1. reaction of Rh(C5H7O2)(cod) with SiH2I2 in the gas phase to give Rh(cod)I and SiH2IOC(CH3)(CHC(CH3)(O)), acac: acetylacetonate, cod: 1,5-cyclooctadiene: PW6B95-D3(BJ)//ωB97X-D3(BJ) (remark: not checked against measurements) ΔHr(T = 298 K) 17.6 kJ mol⁻¹
2. exchange reaction Si(CH2CH3)2(CH3)2(g) + Zn(C2H5)2(g) → Si(CH2CH3)3(CH3)(g) + Zn(C2H5)(CH3)(g): PW6B95-D3(BJ)//ωB97X-D3(BJ) (remark: not checked against measurements) ΔHr(T = 298 K) -9.0 kJ mol⁻¹
3. gas-phase protolysis Cu(dmap)2 + N2H4 → Cu(NH2NH)(dmap) + Hdmap, Hdmap: 1-dimethylamino-2-propanol, dmap: 1-dimethylamino-2-propoxide: ωB97M-V//ωB97X-D3(BJ) (remark: this method missed its lab check on transition metals' reaction enthalpies) ΔHr(T = 298 K) 97.0 kJ mol⁻¹, Gibbs free energy change for the reaction at 100 °C and 1 bar 78.6 kJ mol⁻¹, Gibbs free energy change for the reaction at 200 °C and 1 bar 73.6 kJ mol⁻¹, Gibbs free energy change for the reaction at 300 °C and 1 bar 68.5 kJ mol⁻¹, Gibbs free energy change for the reaction at 400 °C and 1 bar 63.4 kJ mol⁻¹
4. exchange reaction HfF4(g) + SiH2I2(g) → HfF3I(g) + SiH2FI(g): PBE0-D3(BJ)//ωB97X-D3(BJ) (remark: not checked against measurements) ΔHr(T = 298 K) -10.6 kJ mol⁻¹